DFT results

* KBa5Ru2H12OF (P4/m, #83): hybrid DFT (HSE06) calculated smallest direct band-gap energy E_g,dir 3.60 eV